At the r²SCAN level, ZnAl$_{10}$O$_{16}$ in R3m, rhombohedral shows a phonon free energy F$_{ph}$(50 K) of 91 meV atom⁻¹, a phonon free energy F$_{ph}$(100 K) of 90 meV atom⁻¹, a phonon free energy F$_{ph}$(200 K) of 87 meV atom⁻¹, a phonon free energy F$_{ph}$(298 K) of 78 meV atom⁻¹, a phonon free energy F$_{ph}$(600 K) of 19 meV atom⁻¹ and a phonon free energy F$_{ph}$(1000 K) of -110 meV atom⁻¹.

According to r²SCAN, PtSiS in Pca21 has a phonon free energy F$_{ph}$(50 K) of 51 meV atom⁻¹, a phonon free energy F$_{ph}$(100 K) of 49 meV atom⁻¹, a phonon free energy F$_{ph}$(200 K) of 38 meV atom⁻¹, a phonon free energy F$_{ph}$(298 K) of 19 meV atom⁻¹, a phonon free energy F$_{ph}$(600 K) of -81 meV atom⁻¹ and a phonon free energy F$_{ph}$(1000 K) of -271 meV atom⁻¹.

At the r²SCAN+U level, SrMnIrO$_6$ in P312, trigonal shows a phonon free energy F$_{ph}$(50 K) of 69 meV atom⁻¹, a phonon free energy F$_{ph}$(100 K) of 68 meV atom⁻¹, a phonon free energy F$_{ph}$(200 K) of 59 meV atom⁻¹, a phonon free energy F$_{ph}$(298 K) of 42 meV atom⁻¹, a phonon free energy F$_{ph}$(600 K) of -42 meV atom⁻¹ and a phonon free energy F$_{ph}$(1000 K) of -210 meV atom⁻¹.

At the r²SCAN level, dimagnesium silicate (Mg$_2$SiO$_4$) in P$\bar{3}$m1, trigonal shows a phonon free energy F$_{ph}$(50 K) of 87 meV atom⁻¹, a phonon free energy F$_{ph}$(100 K) of 87 meV atom⁻¹, a phonon free energy F$_{ph}$(200 K) of 82 meV atom⁻¹, a phonon free energy F$_{ph}$(298 K) of 71 meV atom⁻¹, a phonon free energy F$_{ph}$(600 K) of 6 meV atom⁻¹ and a phonon free energy F$_{ph}$(1000 K) of -132 meV atom⁻¹.

According to r²SCAN+U, SrVSi$_2$O$_6$ in C2/c, monoclinic has a phonon free energy F$_{ph}$(50 K) of 85 meV atom⁻¹, a phonon free energy F$_{ph}$(100 K) of 84 meV atom⁻¹, a phonon free energy F$_{ph}$(200 K) of 77 meV atom⁻¹, a phonon free energy F$_{ph}$(298 K) of 64 meV atom⁻¹, a phonon free energy F$_{ph}$(600 K) of -9 meV atom⁻¹ and a phonon free energy F$_{ph}$(1000 K) of -159 meV atom⁻¹.

At the r²SCAN level, CaAlO(BO$_3$) in Ccc2, orthorhombic shows a phonon free energy F$_{ph}$(50 K) of 96 meV atom⁻¹, a phonon free energy F$_{ph}$(100 K) of 95 meV atom⁻¹, a phonon free energy F$_{ph}$(200 K) of 88 meV atom⁻¹, a phonon free energy F$_{ph}$(298 K) of 75 meV atom⁻¹, a phonon free energy F$_{ph}$(600 K) of 5 meV atom⁻¹ and a phonon free energy F$_{ph}$(1000 K) of -139 meV atom⁻¹.

At the r²SCAN level, Na in Im-3m shows a phonon free energy F$_{ph}$(50 K) of 15 meV atom⁻¹, a phonon free energy F$_{ph}$(100 K) of 7 meV atom⁻¹, a phonon free energy F$_{ph}$(200 K) of -26 meV atom⁻¹, a phonon free energy F$_{ph}$(298 K) of -70 meV atom⁻¹, a phonon free energy F$_{ph}$(600 K) of -250 meV atom⁻¹ and a phonon free energy F$_{ph}$(1000 K) of -550 meV atom⁻¹.

At the r²SCAN+rVV10 level, C$_7$H$_7$MnN$_7$O in Cc, monoclinic shows a phonon free energy F$_{ph}$(50 K) of 183 meV atom⁻¹, a phonon free energy F$_{ph}$(100 K) of 181 meV atom⁻¹, a phonon free energy F$_{ph}$(200 K) of 174 meV atom⁻¹, a phonon free energy F$_{ph}$(298 K) of 162 meV atom⁻¹, a phonon free energy F$_{ph}$(600 K) of 105 meV atom⁻¹ and a phonon free energy F$_{ph}$(1000 K) of -11 meV atom⁻¹.

According to r²SCAN, Cu$_3$SbSe$_4$ in P$\bar{4}$3m, cubic has a phonon free energy F$_{ph}$(50 K) of 24 meV atom⁻¹, a phonon free energy F$_{ph}$(100 K) of 18 meV atom⁻¹, a phonon free energy F$_{ph}$(200 K) of -6 meV atom⁻¹, a phonon free energy F$_{ph}$(298 K) of -42 meV atom⁻¹, a phonon free energy F$_{ph}$(600 K) of -195 meV atom⁻¹ and a phonon free energy F$_{ph}$(1000 K) of -458 meV atom⁻¹.

According to r²SCAN, NaNiIO$_6$ in P312, trigonal has a phonon free energy F$_{ph}$(50 K) of 76 meV atom⁻¹, a phonon free energy F$_{ph}$(100 K) of 75 meV atom⁻¹, a phonon free energy F$_{ph}$(200 K) of 68 meV atom⁻¹, a phonon free energy F$_{ph}$(298 K) of 54 meV atom⁻¹, a phonon free energy F$_{ph}$(600 K) of -22 meV atom⁻¹ and a phonon free energy F$_{ph}$(1000 K) of -178 meV atom⁻¹.

According to r²SCAN, monoclinic zinc tungsten oxide has a phonon free energy F$_{ph}$(50 K) of 70 meV atom⁻¹, a phonon free energy F$_{ph}$(100 K) of 69 meV atom⁻¹, a phonon free energy F$_{ph}$(200 K) of 59 meV atom⁻¹, a phonon free energy F$_{ph}$(298 K) of 43 meV atom⁻¹, a phonon free energy F$_{ph}$(600 K) of -43 meV atom⁻¹ and a phonon free energy F$_{ph}$(1000 K) of -212 meV atom⁻¹.

According to r²SCAN, LiH in Fm-3m has a phonon free energy F$_{ph}$(50 K) of 115 meV atom⁻¹, a phonon free energy F$_{ph}$(100 K) of 114 meV atom⁻¹, a phonon free energy F$_{ph}$(200 K) of 112 meV atom⁻¹, a phonon free energy F$_{ph}$(298 K) of 104 meV atom⁻¹, a phonon free energy F$_{ph}$(600 K) of 56 meV atom⁻¹ and a phonon free energy F$_{ph}$(1000 K) of -57 meV atom⁻¹.

At the r²SCAN level, Mg$_4$Se$_3$S in Pm$\bar{3}$m, cubic shows a phonon free energy F$_{ph}$(50 K) of 33 meV atom⁻¹, a phonon free energy F$_{ph}$(100 K) of 30 meV atom⁻¹, a phonon free energy F$_{ph}$(200 K) of 13 meV atom⁻¹, a phonon free energy F$_{ph}$(298 K) of -15 meV atom⁻¹, a phonon free energy F$_{ph}$(600 K) of -142 meV atom⁻¹ and a phonon free energy F$_{ph}$(1000 K) of -370 meV atom⁻¹.

At the r²SCAN+rVV10 level, Ba4Sb2O in I4mm shows a phonon free energy F$_{ph}$(50 K) of 18 meV atom⁻¹, a phonon free energy F$_{ph}$(100 K) of 10 meV atom⁻¹, a phonon free energy F$_{ph}$(200 K) of -21 meV atom⁻¹, a phonon free energy F$_{ph}$(298 K) of -64 meV atom⁻¹, a phonon free energy F$_{ph}$(600 K) of -239 meV atom⁻¹ and a phonon free energy F$_{ph}$(1000 K) of -531 meV atom⁻¹.

According to r²SCAN, triclinic bismuth orthotantalate has a phonon free energy F$_{ph}$(50 K) of 59 meV atom⁻¹, a phonon free energy F$_{ph}$(100 K) of 57 meV atom⁻¹, a phonon free energy F$_{ph}$(200 K) of 44 meV atom⁻¹, a phonon free energy F$_{ph}$(298 K) of 24 meV atom⁻¹, a phonon free energy F$_{ph}$(600 K) of -77 meV atom⁻¹ and a phonon free energy F$_{ph}$(1000 K) of -266 meV atom⁻¹.

According to r²SCAN, CaMg3O4 in Pmmm has a phonon free energy F$_{ph}$(50 K) of 66 meV atom⁻¹, a phonon free energy F$_{ph}$(100 K) of 65 meV atom⁻¹, a phonon free energy F$_{ph}$(200 K) of 59 meV atom⁻¹, a phonon free energy F$_{ph}$(298 K) of 46 meV atom⁻¹, a phonon free energy F$_{ph}$(600 K) of -31 meV atom⁻¹ and a phonon free energy F$_{ph}$(1000 K) of -190 meV atom⁻¹.